Calculated properties

Task: estimate the HSE06 result for CoAgP (No. 216) (keeping the RhCoP lattice).
Answer: density of states within about 0.2 eV of the Fermi level 0.246 states/eV per atom, spin polarisation near the Fermi level 20.46 % and largest spin moment on one atom 1.560 μB

Task: estimate the PET-MAD-S 1.6 (machine-learned potential) result for BaCu2GaGe (I-4m2) (remark: without LO-TO splitting).
Answer: highest zone-center phonon frequency 186 cm-1

Q: What does PBEsol give for Ca2SiTe4 (I-42m)?
A: The formation energy is -0.74 eV/atom.

Q: What does HSE06 give for TaZnN2 (No. 141)?
A: The volume is 10.3 Å³/atom.

Task: estimate the MACE-MPA-0 (machine-learned potential) result for Al5Ag (No. 47).
Answer: lowest optical phonon at the zone centre (negative if imaginary) 71.51 cm⁻¹

Task: estimate the LDA result for zinc-blende AlAs (No. 216) ((001) in-plane biaxial strain of -1.5%).
Answer: energy relative to the unstrained cell 3.678 meV/atom and mean in-plane stress, positive in tension -1.766 GPa

Task: estimate the PET-OMat-S (machine-learned potential) result for Mg2SrP2 (No. 139).
Answer: formation energy -0.85 eV/atom

Q: What does mBEEF give for ZnTiB (No. 164)?
A: The volume is 12.4 Å³/atom.

Task: estimate the LAK result for Rb4GaBr5 (I4).
Answer: mean electron effective mass 0.76 m_e

Task: estimate the r2SCAN result for PNO (I212121) (+0.8% uniaxial strain along [100]).
Answer: lowest optical phonon at the zone centre (negative if imaginary) 226.3 cm⁻¹, mean electronic relative permittivity 3.032 and long-wavelength refractive index (mean over directions) 1.741

Task: estimate the r2SCAN result for ordered MgTe0.25S0.5Se0.25 (No. 25).
Answer: volume 26.0 Å³/atom

Q: What does r2SCAN give for Sn4PbSe5 (No. 166)?
A: The formation energy is -0.46 eV/atom.